Simulation summary

| crystal | system | theory | remark | ε(+2/+1) − E_VBM (monoclinic ZrO2) [eV] | ε(+1/0) − E_VBM (monoclinic ZrO2) [eV] |
|---|---|---|---|---|---|
| an O vacancy near the interface of monoclinic ZrO2(001) on amorphous SiO2 | 2.6 Å into the monoclinic ZrO2 from interface 2, at a site bonded to 4 Zr | TASK | one site in one model; the same calculation in HSE06 missed its lab check | 3.67 | 3.76 |